Calculated properties

CaCo₂(P₂O₇)₂ (P1) was studied in r2SCAN+U shifted to the HSE06 gap, where its computed offset of the absorption onset above the band gap equals 0.00 eV, its energy at which direct absorption first reaches 10 per micrometre equals 2.56 eV, its α_dir(589 nm) equals 0.00 per μm and its theoretical maximum power conversion efficiency of a 0.5 μm thick solar cell from direct absorption equals 12.3 %.